DFT results

- orthorhombic NiCaSe₂ (space group Cmcm): HSEsol volume 22.4 Å³ per atom
- Ti3WNi2 (space group P4/mmm): PBEsol+SOC density of states within about 0.2 eV of the Fermi level 1.202 states/eV per atom
- hexagonal Al₃YC₃ (space group P6₃/mmc), lattice fixed to that of ScAl₃C₃: r2SCAN meta-GGA mean distance to the nearest neighbour 2.045 Å, mean distance from the Y site to its 6 nearest neighbours 2.489 Å
- orthorhombic Zn₂CdS₂Se (space group C222), (001) biaxial strain, ε = +0.5%: DFT (PBEsol) theoretical smallest direct gap 0.888 eV
- trigonal AlAgCo₂ (space group P3m1), uniaxial [11̄00] strain of +2%: HSE06 hybrid DFT net moment 1.04 μB per atom
- orthorhombic ordered Ca₄NBiTe₀.₅Se₀.₅ (space group Amm2): DFT (PBEsol) (remark: doubtful) mean electronic relative permittivity 8.942, long-wavelength refractive index (mean over directions) 2.990
- hexagonal AlAu₂ (space group P6̄2m): rev-vdW-DF2 density of states within about 0.2 eV of the Fermi level 0.371 states/eV per atom
- orthorhombic PtFrH₂ (space group Cmcm): HSEsol volume 22.8 Å³ per atom
- trigonal Hf₆N₂O (space group P3̄1m): r²SCAN+rVV10 energy of formation -1.65 eV per atom
- cubic Zn₂Cu₆N (space group Fm3̄m): DFT (PBEsol) (remark: without LO-TO splitting) top optical phonon 523 cm⁻¹
- hexagonal ordered ScSb₀.₅P₀.₅ (space group P6₃/mmc): HSE06 hybrid DFT lowest optical phonon at the zone centre (negative if imaginary) 79.95 cm⁻¹
- CaSnS3 (space group R-3c): r2SCAN meta-GGA (remark: without LO-TO splitting) top optical phonon 352 cm⁻¹
- cubic Hg₃PbTe₄ (space group P4̄3m): PET-MAD-S 1.6 (machine-learned potential) lowest optical phonon at the zone centre (negative if imaginary) 20.51 cm⁻¹
- HfSnS2Se2 (space group P-3m1): r²SCAN+D3(BJ) mean electron mass 0.42 electron masses
- orthorhombic CuRuY (space group Imma): DFT (PBEsol) energy of formation -0.27 eV per atom
- Ba2ZnO2Cl2 (space group C2/m): r²SCAN+D3(BJ)-ATM (remark: doubtful) hole mass (harmonic mean over directions) 3.203 m_e